PBEsol (partly with r²SCAN force constants) + T-matrix and Boltzmann transport predicts that substitutional silicon (Si_Ge) in diamond-cubic Ge (space group Fd3̄m) (neutral defects at 1e20 cm⁻³) (remark: the same calculation in r2SCAN missed its lab check; the host's gap nearly or wholly closes in this functional) has a lattice thermal conductivity at 300 K (free paths limited by boundaries to 20 nm) of 6.78 W/(m K), a lattice thermal conductivity at 300 K (free paths limited by boundaries to 100 nm) of 14.2 W/(m K) and a lattice thermal conductivity at 300 K (free paths limited by boundaries to 1000 nm) of 26.4 W/(m K).
PBEsol (partly with r²SCAN force constants) + T-matrix and Boltzmann transport predicts that a fluorine-on-oxygen substitution (F_O) in α-Al₂O₃ (space group R3̄c) (charge state +1, free-carrier scattering neglected, defect concentration 1 × 10²⁰ cm⁻³, directionally averaged) (remark: the same calculation in r2SCAN missed its lab check on dopants that give free carriers; the defect's scattering is probably a little low) has a lattice thermal conductivity at 300 K (free paths limited by boundaries to 20 nm) of 11.9 W/(m K), a lattice thermal conductivity at 300 K (free paths limited by boundaries to 100 nm) of 19.7 W/(m K) and a lattice thermal conductivity at 300 K (free paths limited by boundaries to 1000 nm) of 29.0 W/(m K).
r²SCAN + T-matrix and Boltzmann transport predicts that a palladium-on-germanium substitution (Pd_Ge) in zinc-blende Ge₀.₅Si₀.₅ (ordered model, charge q = 0) (remark: this method missed its lab check; rough, as its electronic state depends on the k-points; the real, disordered material conducts heat much less well; rough, as an atom is too loosely held to be harmonic) has a lattice thermal conductivity at 300 K (1e17 defects/cm³) of 124 W/(m K), a lattice thermal conductivity at 300 K (1e18 defects/cm³) of 109 W/(m K), a lattice thermal conductivity at 300 K (1e19 defects/cm³) of 66.8 W/(m K) and a lattice thermal conductivity at 300 K (1e20 defects/cm³) of 21.5 W/(m K).
PBEsol (partly with r²SCAN force constants) + T-matrix and Boltzmann transport gives an iron interstitial defect (Feᵢ) in β-Si₃N₄ (space group P6₃/m) (1 × 10^20 defects per cm^3, each with charge +1 and 3 unpaired electrons, no phonon scattering by free carriers) (remark: the same calculation in r2SCAN missed its lab check on dopants that give free carriers; the defect's scattering is probably a little low; leaves out scattering by the defect's spin or reorientation; this method makes the pure crystal's conductivity far too high) a lattice thermal conductivity at 300 K (perpendicular to c) of 79.0 W/(m K) and a lattice thermal conductivity at 300 K (along c) of 186 W/(m K).